In2GaP3 in Cm, no. 8, substitutional Si on the P site (site 1 of 6), 5.56% Si by r2SCAN => lattice parameter a 15.08 Å, cell length b 4.062 Å, lattice parameter c 9.746 Å, average nearest-neighbor distance at the 4-coordinate dopant site 2.465 Å, volume change per atom 0.350 %
TiNi6Ge6 in P6/mmm, (10-11) surface, 7.5 Å film by PBEsol => γ_surf 1.50 J/m^2
CaAu2Al in R-3m, (11-20) surface, 4.5 Å film by HSE06 (remark: doubtful: it includes the strain energy of another functional's geometry) => γ_surf 0.86 J/m^2
Sc5Ir4Ga in P4/mmm, no. 123, (110) surface plane, 6.8 Å film by SG4 => vacuum work function 4.06 eV